DFT results

[PBEsol] corundum-type In2O3 (R-3c) (remark: doubtful: it includes the strain energy of another functional's geometry): total energy with respect to the Ia-3 structure = 25.01 meV per atom
[PBEsol] B-type yttrium(III) oxide: total energy with respect to the Ia-3 structure = 30.33 meV per atom
[PBE+D3] hexagonal lanthanum(III) oxide (remark: doubtful: it includes the strain energy of another functional's geometry): total energy with respect to the Ia-3 structure = 4.14 meV per atom
[PBE] monoclinic lutetium(III) oxide (C2/m): total energy with respect to the Ia-3 structure = 55.72 meV per atom